Crystal & Space group & Method & Remark & Total-energy difference E − E_C2/c [meV per atom] \\
\hline
rhombohedral Se & R-3, rhombohedral & OFR2 & doubtful: it includes the strain energy of another functional's geometry & -55.26 \\
orthorhombic SrO2 & Cmcm, orthorhombic & HSE06 & - & 38.01 \\
Mg2TaN3 & Cmc21 & optB86b-vdW & doubtful: it includes the strain energy of another functional's geometry & 56.16 \\